1. CoTi4S8 (C2/m): DFT-r2SCAN density of states within about 0.4 eV of the Fermi energy 0.378 states/eV per atom, spin polarisation of the electronic states near the Fermi level -22.96 %, largest local magnetic moment (spin contribution) 1.840 μB
2. TaCo6Ti5 (Cmmm), at 10 GPa: mTASK density of states within about 0.4 eV of the Fermi energy 0.542 states/eV per atom, spin polarisation of the electronic states near the Fermi level 65.19 %, largest local magnetic moment (spin contribution) 1.445 μB
3. FeTa5 (Cmmm), no spin: MGGAC density of states within about 0.4 eV of the Fermi energy 0.854 states/eV per atom
4. Sc3UCo6Ge2 (P3m1), +1% biaxial strain in the (0001) plane: SCAN+rVV10 density of states within about 0.4 eV of the Fermi energy 0.931 states/eV per atom
5. PtSiGe (I-4): DFT (LDA) density of states within about 0.4 eV of the Fermi energy 0.345 states/eV per atom
6. GaAlPd5Ca (Cmmm): OFR2 density of states within about 0.4 eV of the Fermi energy 0.341 states/eV per atom
7. C4H6Te4 (P2_1/c): r²SCAN+rVV10 density of states within about 0.4 eV of the Fermi energy 0.114 states/eV per atom
8. Pt7ScCa2P3 (I-4m2): vdW-DF-cx density of states within about 0.4 eV of the Fermi energy 0.305 states/eV per atom
9. Pd4Co (I4/m), spins alternating (001) planes: DFT-PBEsol density of states within about 0.4 eV of the Fermi energy 1.622 states/eV per atom, largest local magnetic moment (spin contribution) 2.069 μB, total energy with respect to the ferromagnetically initialised solution 176.2 meV per Co atom
10. Fe2BC (P-6m2): DFT-PBEsol density of states within about 0.4 eV of the Fermi energy 0.570 states/eV per atom, spin polarisation of the electronic states near the Fermi level 2.12 %, largest local magnetic moment (spin contribution) 0.327 μB
11. Zr8C4O (P-4m2), +1% biaxial strain in the (001) plane: DFT-PBEsol density of states within about 0.4 eV of the Fermi energy 0.557 states/eV per atom, strain energy per atom 3.617 meV/atom, ⟨σ∥⟩ (tension positive) 3.874 GPa
12. Sn4WS8Se2 (P3m1): r²SCAN+rVV10 density of states within about 0.4 eV of the Fermi energy 0.143 states/eV per atom
13. Fe14CoPt (I4/mmm): DFT-r2SCAN density of states within about 0.4 eV of the Fermi energy 0.524 states/eV per atom, spin polarisation of the electronic states near the Fermi level -41.52 %, largest local magnetic moment (spin contribution) 2.751 μB
14. Sn4Cu4Pt3NiSc4 (P-43m), +3% biaxial strain in the (001) plane: mBEEF density of states within about 0.4 eV of the Fermi energy 0.330 states/eV per atom
15. WRh2MnO8 (P2/m): DFT-PBEsol (remark: doubtful: it relaxed to a cell whose proportions differ from the given one's by over 8%) density of states within about 0.4 eV of the Fermi energy 0.451 states/eV per atom, spin polarisation of the electronic states near the Fermi level 13.35 %, largest local magnetic moment (spin contribution) 2.522 μB
16. AgGdMg2 (I4/mmm), at 1.5 GPa: DFT-HSE06 density of states within about 0.4 eV of the Fermi energy 0.391 states/eV per atom, largest local magnetic moment (spin contribution) 7.399 μB
17. TiTaHfCo6Si6 (Fmm2), at 15 GPa: r²SCAN+SOC density of states within about 0.4 eV of the Fermi energy 0.430 states/eV per atom
18. Pt2Ta2SSe7 (P3m1): r²SCAN+D3(BJ) density of states within about 0.4 eV of the Fermi energy 0.319 states/eV per atom
19. FeIr3 (Pm-3m): PBEsol+SOC density of states within about 0.4 eV of the Fermi energy 1.082 states/eV per atom, largest local magnetic moment (spin contribution) 2.252 μB, maximum absolute m_orb over all atomic sites 0.084 μB
20. Zn11Ca2Ba (Immm), +3.38% shear strain between [001] and [100]: DFT (LDA) density of states within about 0.4 eV of the Fermi energy 0.362 states/eV per atom
21. MoCrSb4 (Cm), -1.2% biaxial strain in the (001) plane: DFT-PBEsol density of states within about 0.4 eV of the Fermi energy 0.526 states/eV per atom, largest local magnetic moment (spin contribution) 1.641 μB, strain energy per atom 3.294 meV/atom, ⟨σ∥⟩ (tension positive) -2.305 GPa
22. BiSn2Ag12Sb (I4/mmm): DFT-PBEsol density of states within about 0.4 eV of the Fermi energy 0.278 states/eV per atom
23. C14 TaCo2 (P63/mmc), +1.5% uniaxial strain along [11-20]: DFT-r2SCAN density of states within about 0.4 eV of the Fermi energy 1.349 states/eV per atom, strain energy per atom 3.047 meV/atom, uniaxial stress σ (positive in tension) 5.228 GPa
24. AlIrO4 (Pmmm), Pmmm order with 50% unlike pairs: r²SCAN-L density of states within about 0.4 eV of the Fermi energy 0.408 states/eV per atom, largest local magnetic moment (spin contribution) 0.016 μB
25. Al11Cr4 (P-1), at 12 GPa: PBEsol+SOC (remark: doubtful: the cells may differ in a second way, such as a distortion that only some of them made, so their differences needn't come from the stated change) density of states within about 0.4 eV of the Fermi energy 0.513 states/eV per atom, largest local magnetic moment (spin contribution) 0.001 μB
26. YCu2Ni2In (P-4m2): DFT-PBEsol density of states within about 0.4 eV of the Fermi energy 0.642 states/eV per atom
27. Y2NiGe3 (P6/mmm): DFT-PBEsol density of states within about 0.4 eV of the Fermi energy 0.393 states/eV per atom
28. SnAu2Sb (Imma): DFT-PBEsol (remark: doubtful: the k-mesh, or the interpolation on it, may be too coarse) density of states within about 0.4 eV of the Fermi energy 0.425 states/eV per atom, ΔE relative to the R-3m configuration 1.599 meV/atom
29. Ti2Ta2Se7Te (Pm): rMS-RPBEl density of states within about 0.4 eV of the Fermi energy 0.429 states/eV per atom
30. W3NbS3Se5 (P3m1): HSE06+D3(BJ) density of states within about 0.4 eV of the Fermi energy 0.165 states/eV per atom
31. BaGd2Se3 (C2/m), +1.6% biaxial strain in the (100) plane: DFT-r2SCAN density of states within about 0.4 eV of the Fermi energy 0.611 states/eV per atom, largest local magnetic moment (spin contribution) 7.113 μB, strain energy per atom 4.555 meV/atom, ⟨σ∥⟩ (tension positive) 1.588 GPa
32. InTi4O3 (P6_3/mmc): DFT-r2SCAN density of states within about 0.4 eV of the Fermi energy 0.554 states/eV per atom, GH 86.29 GPa, Young's modulus (Voigt–Reuss–Hill average) 223.0 GPa, elastic stiffness constant C11 270.2 GPa, elastic stiffness constant C12 124.1 GPa, elastic stiffness constant C13 136.4 GPa